Q: What does r²SCAN with HSE06 band edges give for a Sb vacancy (VSb) in yttrium platinum antimonide in #216 (in the growth that favours it most) (remark: further charges may be stable)?
A: The formation energy E_f of the defect with charge +2 for a Fermi level at the top of the valence band is 3.46 eV, the formation energy E_f of the defect with charge +1 for a Fermi level at the top of the valence band is 2.76 eV, the formation energy E_f of the defect with charge 0 for a Fermi level at the top of the valence band is 2.88 eV and the formation energy E_f of the defect with charge -1 for a Fermi level at the top of the valence band is 3.48 eV.

Task: estimate the r²SCAN with HSE06 band edges result for Li on the Sr site (LiSr) in strontium tantalum oxide Sr4Ta2O9 in #176 (site 4f at 1/3 2/3 0.14, in the growth that favours it most) (remark: further charges may be stable).
Answer: formation energy E_f of the defect with charge +1 for a Fermi level at the top of the valence band 1.37 eV, formation energy E_f of the defect with charge 0 for a Fermi level at the top of the valence band 2.52 eV and formation energy E_f of the defect with charge -1 for a Fermi level at the top of the valence band 3.62 eV